| compound | symmetry | lab value | method | result |
|---|---|---|---|---|
| SrTi2As2O | P4/mmm | - | r2SCAN | bulk modulus B 79 GPa |
| Y4BiSb2As | P2/m | - | r²SCAN+rVV10 | C44 58.3 GPa; C55 58.1 GPa; C66 43.9 GPa; C15 -19.4 GPa; C25 19.4 GPa; C35 0.2 GPa |
| molybdenum sulfoselenide (MoSeS) | P-6m2 | - | r²SCAN+rVV10 | electron density-of-states effective mass 2.0 m₀; effective density of states in the conduction band at room temperature 6.9e+19 per cm³; energy separation to the next conduction band 0.90 eV; mh* 0.84 m₀; valence-band density-of-states effective mass 0.83 m₀; NV (300 K) 1.9e+19 per cm³ |
| LiTaO3 | Pnma | LiTaO3 (R3c): Young's modulus = 200 GPa (approximate value), bulk modulus = 124.6 GPa (single crystal, 298 K, constant E, Reuss value from measured single-crystal elastic constants); LiTaO3 (trigonal, R3c): shear modulus = 92.02 GPa (298 K, Hill average of measured adiabatic single-crystal elastic constants), Poisson's ratio = 0.207 (298 K, Hill average of single-crystal elastic constants), density = 7.45 g/cm³ (single crystal, 298 K) | r2SCAN | shear modulus 77.1 GPa; Young's modulus (Y) 179 GPa; ν 0.16; crystallographic density Dx 7.73 g/cc; modulus of hydrostatic compression 54.3 GPa; Ranganathan–Ostoja-Starzewski anisotropy index 4.2 |
| Sr2PdAs2 | C2/m | - | r²SCAN+rVV10 | density of states at the Fermi level 0.43 per eV per atom |
| RbIBr3 | Pmmn | - | r²SCAN+rVV10 | unscreened Drude ħω_p 3.18 eV; minimum unscreened plasma energy over polarizations 0.04 eV; lowest volume plasmon energy Ep 3.46 eV; onset of interband transitions 6.97 eV; extent of the optically clear region above the plasmon energy 3.51 eV; opaque-surface solar absorptance α_sol 56 % |
| Sr2GaAl3 | Pmm2 | - | r2SCAN | nearest-neighbour Ga–Al distance 2.53 angstrom; nearest-neighbour spacing d(Al–Al) 2.58 angstrom; nearest-neighbour Sr–Al distance 3.49 angstrom; nearest-neighbour Sr–Ga distance 3.51 angstrom |
| BaCu2GaGe | P4/nmm | - | r2SCAN | principal EFG component Vzz at the Ba site 1.77 ×10²¹ V/m²; ηQ(Ba) 0.00; Ba quadrupolar coupling constant CQ (absolute value) 10.1 MHz; highest-frequency Ba NQR line 5.04 MHz; principal EFG component Vzz at the Ga site -2.72 ×10²¹ V/m²; ηQ(Ga) 0.00 |